First-principles data

* vitreous GeO2, reaction Ge-O + HBr → Ge-Br + H-O of one molecule with one Ge-O bond, site selected as typical, Ge–O distance 1.76 Å, first shell of 4 O for the attacked Ge and 2 Ge for the leaving O, Ge–O–Ge = 116°: r²SCAN+rVV10 (remark: barely checked against measurements; a learned potential made the glass; probably about 0.2 eV too low, to judge by coupled cluster on molecules; the highest of 2 saddles; the attacked bond doesn't fully break) energy of the activated complex relative to the free gas and the bare glass 0.50 eV, barrier to reaction from the molecule's energetically most favourable state beside the bond 0.56 eV
* bare AlN(10-10), C atom (in C4H10Al; bonded to 3 H and C; C-C 1.54 Å) of reacted AlEt3 (split into C4H10Al (on Al and N) and C2H5 (on Al)), coverage 1.08 per nm²: PBEsol ΔSCF on r²SCAN+rVV10 geometries (remark: its lab check passed, but had no case like this; other products may be lower) binding energy Eb of the carbon 1s level with respect to the vacuum level of the surface without adsorbates (calibrated to one measured line) 290.33 eV